DFT results

interstitial H near the interface of GeO2 on Ge(001), 4.2 Å into the Ge from interface 1, bonded to 2 Ge at charge +1, bonded to 1 Ge at charge -1 | r²SCAN (remark: one site in one model; its rebonding leaves an atom further out short of a bond; the same calculation in HSE06 missed its lab check) | transition level above valence band of Ge (+1/-1): 0.19 eV
near-interface Ge dangling bond backed by three Ge, Al2O3 on Ge(001), 0.5 Å into the germanium from its lower (001) interface with Al2O3 (interface 2) | HSE06 (remark: one site in one model; this method failed its lab check on Si and SiC) | transition level above valence band of Ge (0/-1): 0.07 eV | transition level below conduction band of Ge (0/-1): 0.59 eV | transition level above valence band of amorphous Al2O3 (0/-1): 2.33 eV | transition level below conduction band of amorphous Al2O3 (0/-1): 3.11 eV